Formula; Symmetry; Method; Total magnetic moment per atom [Bohr magnetons per atom]
AlH3; Pm-3m; r²SCAN; 0.00
Ba2Se3Zn; Pnma; r²SCAN+rVV10; 0.00
Cs2Li5NaS4; Cm; r²SCAN; 0.00
CuLiS4Sb2; Pmn2_1; r²SCAN+rVV10; 0.00
Be4ON2; Fd-3m; r²SCAN; 0.00
ClITl; I4/mmm; r²SCAN+rVV10; 0.00
Cs2NaO4P; P2_1/m; r²SCAN; 0.00
BaBi6Cs; R-3m; r²SCAN; 0.00